Calculated properties

Sr2SSe in #123 | PBEsol on HSE06 bands with spin–orbit coupling | directionally averaged electron mobility at 300 K: 48.16 cm2/V·s | basal-plane electron mobility at 300 K: 49.65 cm2/V·s | 300 K electron mobility along the crystallographic c-axis: 45.17 cm2/V·s | electron mobility μn (avg. in strained plane, T = 300 K): 47.41 cm2/V·s | electron mobility perpendicular to the strained plane at 300 K: 49.65 cm2/V·s
FeSnSi in #139 | GGA-PBEsol | cell volume per atom: 15 Å³ per atom
cubic KZnF3, +3% biaxial strain in the (001) plane, other dimensions held | PET-OMAD-S (machine-learned potential) | ΔE vs. the undeformed cell: 12.39 meV/atom | mean in-plane stress σ∥ (positive = tensile): 4.570 GPa
Pt2NiPdSi2 in #115 | mBEEF | calculated bandgap: 0.0 eV